Computed values

Lu3GeSe2 (#71) (in the unit cell of Sc3GeSe2) was studied in r2SCAN-L, where its calculated band gap equals 0.00 eV.